First-principles data

SnPtSc2 (P4/mmm), (110) surface, t_film = 4.6 Å | vdW-DF | work function 3.40 eV
Cu2RuTa (I4/mmm), (100) surface, t_film = 9.1 Å | GGA-PBEsol | work function 4.60 eV
MoW (P4/nmm), (100) surface, t_film = 4.4 Å | HSE | work function 4.55 eV
AgAu2Mg2 (P4/mbm), (101) surface, t_film = 11.9 Å | HISS | work function 3.72 eV
Sn2Au2PdSb2 (C2/m), (110) surface, t_film = 11.9 Å | HSE | work function 4.47 eV
Pd2Au8Ag (C2/m), (110) surface, 7.8 Å film | HSE | work function 4.95 eV
Al6Co5Ir (Cmmm), (010) surface, t_film = 18.2 Å | HISS | work function 4.73 eV
ScZr4In5 (P4/mmm), (101) surface, 9.3 Å film | HSE | work function 3.64 eV